Crystal, Symmetry, Theory, Electron effective mass m* [m_0]
RbAlTe2, C2/c, DFT (LDA), 0.69
Al₄BAs₅, R3m, DFT (PBEsol), 0.10
Sr2YAgTe4, P2/m, hybrid DFT (HSE06), 0.38
ordered PtI₀.₅Br₁.₅, P1, r2SCAN+SOC, 1.30
CsIF₂, P6₃/mmc, PBEsol+D3(BJ), 0.89
Ba₂CaBi₂, P3̄m1, hybrid DFT (HSE06), 0.11
KHBr₂, I4/mcm, LAK, 0.35
GaTaO4, Cmmm, SG4, 0.60
K₆AgAuO₂, P6̄m2, DFT (r2SCAN), 0.73
ordered InSe₀.₂₅S₀.₇₅, Cm, DFT (LDA), 0.10
ordered Sc₀.₂₅Ga₀.₅Al₀.₂₅N, Pmm2, rVV10, 0.28
Ca₄ClF₃At₄, I4̄2m, r2SCAN+D3(BJ)-ATM, 0.28